First-principles data

Q: What does DFT-r2SCAN give for rhombohedral NbHfCN [R3m, #160]?
A: The average atomic basin volume of hafnium from Bader analysis is 10.7 Å3, the average atomic basin volume of niobium from Bader analysis is 11.3 Å3, the average atomic basin volume of carbon from Bader analysis is 12.2 Å3 and the average atomic basin volume of nitrogen from Bader analysis is 11.8 Å3.

Task: estimate the r2SCAN+rVV10 result for monoclinic La6Sb5S [C2/m, #12].
Answer: average atomic basin volume of lanthanum from Bader analysis 24.3 Å3, average atomic basin volume of antimony from Bader analysis 43.9 Å3 and average atomic basin volume of sulfur from Bader analysis 33.3 Å3

Task: estimate the DFT-r2SCAN result for rhombohedral Fe17Tb2N3 [R-3m, #166].
Answer: average atomic basin volume of terbium from Bader analysis 15.7 Å3, average atomic basin volume of iron from Bader analysis 12.5 Å3 and average atomic basin volume of nitrogen from Bader analysis 10.1 Å3

Q: What does DFT-r2SCAN give for tetragonal AlNi12As3 [P4/mmm, #123]?
A: The average atomic basin volume of nickel from Bader analysis is 10.9 Å3, the average atomic basin volume of aluminum from Bader analysis is 5.1 Å3 and the average atomic basin volume of arsenic from Bader analysis is 13.8 Å3.

Q: What does DFT-r2SCAN give for Pd2PtBi2 [R-3m]?
A: The average atomic basin volume of palladium from Bader analysis is 18.8 Å3, the average atomic basin volume of platinum from Bader analysis is 22.7 Å3 and the average atomic basin volume of bismuth from Bader analysis is 23.0 Å3.

Q: What does DFT-r2SCAN give for NiPd2As4 [C2/m]?
A: The average atomic basin volume of nickel from Bader analysis is 11.1 Å3, the average atomic basin volume of palladium from Bader analysis is 16.7 Å3 and the average atomic basin volume of arsenic from Bader analysis is 18.2 Å3.

Task: estimate the DFT-r2SCAN result for tetragonal HgPd5As [P4/mmm, #123].
Answer: average atomic basin volume of palladium from Bader analysis 16.5 Å3, average atomic basin volume of mercury from Bader analysis 17.8 Å3 and average atomic basin volume of arsenic from Bader analysis 13.9 Å3

Q: What does r2SCAN+rVV10 give for rhombohedral polonium (Po) [R-3m, #166]?
A: The average atomic basin volume of polonium from Bader analysis is 36.4 Å3.

Q: What does DFT-r2SCAN give for tetragonal Pa2GeAs3 [P-4m2, #115]?
A: The average atomic basin volume of protactinium from Bader analysis is 20.1 Å3, the average atomic basin volume of germanium from Bader analysis is 19.6 Å3 and the average atomic basin volume of arsenic from Bader analysis is 23.7 Å3.

Q: What does r2SCAN+U+rVV10 give for monoclinic VAgK2Cl6 [C2/m, #12]?
A: The average atomic basin volume of potassium from Bader analysis is 21.4 Å3, the average atomic basin volume of silver from Bader analysis is 19.8 Å3, the average atomic basin volume of vanadium from Bader analysis is 9.3 Å3 and the average atomic basin volume of chlorine from Bader analysis is 29.7 Å3.

Task: estimate the DFT-r2SCAN result for monoclinic Na3AlH2P2O9 [C2/m, #12].
Answer: average atomic basin volume of sodium from Bader analysis 8.4 Å3, average atomic basin volume of aluminum from Bader analysis 3.2 Å3, average atomic basin volume of hydrogen from Bader analysis 2.1 Å3, average atomic basin volume of phosphorus from Bader analysis 2.8 Å3 and average atomic basin volume of oxygen from Bader analysis 16.3 Å3

Q: What does DFT-r2SCAN give for tetragonal Ga4ZnCu3La2 [P-4m2, #115]?
A: The average atomic basin volume of lanthanum from Bader analysis is 22.1 Å3, the average atomic basin volume of copper from Bader analysis is 17.0 Å3, the average atomic basin volume of zinc from Bader analysis is 16.7 Å3 and the average atomic basin volume of gallium from Bader analysis is 18.5 Å3.